Computed values

[DFT (r2SCAN)] Pd4Mg7Ca3 (space group C2/m, No. 12): real part of the dielectric constant at a wavelength of 633 nm = -16, imaginary part of the relative permittivity at 633 nm = 8.4
[r2SCAN+rVV10 shifted to the HSE06 gap] Rh2TeSeBr2 (space group Cm, No. 8): theoretical excess of the optical onset over the energy gap = 0.23 eV, direct optical absorption onset E_onset at 10 μm⁻¹ = 2.18 eV, 589 nm absorption coefficient due to k-conserving transitions = 6.2 per μm, ideal solar conversion efficiency of a 0.5 micron thick PV cell without phonon-assisted absorption = 23.9 %
[r2SCAN+rVV10] TiCsPSe5 (space group P-1, No. 2): theoretical Eg^dir = 1.24 eV
[DFT (r2SCAN)] ZrMg4 (space group I4/mmm, No. 139): ε2^inter(0.5 eV) = 33, ε2^inter(0.75 eV) = 35, ε2^inter(1 eV) = 48, ε2^inter(1.25 eV) = 55, ε2^inter(1.5 eV) = 46, ε2^inter(2 eV) = 34
[r2SCAN+U] TlNpO5C (space group P63/mmc, No. 194): ⟨V_Bader⟩(Tl) = 28.0 Å^3, ⟨V_Bader⟩(Np) = 15.7 Å^3, ⟨V_Bader⟩(C) = 3.3 Å^3, ⟨V_Bader⟩(O) = 15.0 Å^3
[DFT (r2SCAN)] WTa3 (space group P4/mmm, No. 123): real part of the dielectric constant at a wavelength of 633 nm = -0.45, imaginary part of the relative permittivity at 633 nm = 12
[r2SCAN+rVV10 shifted to the HSE06 gap] tin(II) sulfate (space group P-1, No. 2): direct optical absorption onset E_onset at 1 μm⁻¹ = 5.29 eV, theoretical excess of the optical onset over the energy gap = 0.40 eV, direct optical absorption onset E_onset at 10 μm⁻¹ = 5.52 eV, 589 nm absorption coefficient due to k-conserving transitions = 0.00 per μm, ideal solar conversion efficiency of a 0.5 micron thick PV cell without phonon-assisted absorption = 0.0 %
[DFT (r2SCAN)] SrLaAu2 (space group Amm2): bare conduction-electron plasma energy Ep = 4.03 eV, minimum unscreened plasma energy over polarizations = 2.94 eV, lowest plasmon excitation energy = 9.11 eV, plasmonic quality factor −ε1/ε2 at 633 nm = 0.74, solar absorptance αs (opaque) = 38 %, daylight transmittance of a 10 nm film = 49 %